Compound  Case  Functional  Remark  Result
amorphous oxide of In and Zn in the atomic ratio 2:1  Zn atom (bonded to 4 O; 3.86 Å from the defect) at an O vacancy (charge 0; the missing O was bonded to 4 In; nearest metals In at 1.4 Å, In at 2.0 Å, In at 2.4 Å, In at 2.8 Å and Zn at 3.7 Å)  DFT-r2SCAN  such values missed their lab check; a learned potential made the glass  zinc-67 quadrupolar coupling C_Q 18.2 MHz; quadrupolar asymmetry 0.32
a single O adatom on Ru(10-10)  -  r²SCAN+rVV10  not checked against measurements; the slab's magnetism may be an artefact  E_ads (vs. isolated atom, negative = bound) -5.707 eV
CHC(C)O* on Al/Ru-terminated RuAl(110)  -  rev-vdW-DF2  -  smallest bond length between C of the adsorbate and Ru of the surface 1.95 angstrom; smallest bond length between C of the adsorbate and Al of the surface 2.08 angstrom; longest intra-adsorbate C-C bond length 1.57 angstrom; length of the C–H bond in the adsorbed state 1.10 angstrom; length of the C–O bond in the adsorbed state 1.21 angstrom
thermal ALD of Ni2Si on Ni-terminated δ-Ni2Si(100) (axes b < a < c) from NiCp(NO), then SiH4, then H2  doses: 10 Pa for 2 s then 100 Pa for 10 s then 100 Pa for 10 s, with 5 s purges  a mean-field microkinetic model on rev-vdW-DF2 (worse than guessing on published processes)  this model missed its lab check; the precursor already loosens a ligand as it lands; the model has no sink for the precursor's carbon, so any that stays limits growth; saturation is unsure, as dense layers rebuild the surface; self-limited growth, off the film's composition  net areal density of Ni atoms added per cycle at 200 °C 6.9 atoms/nm²; net areal density of Si atoms added per cycle at 200 °C 14 atoms/nm²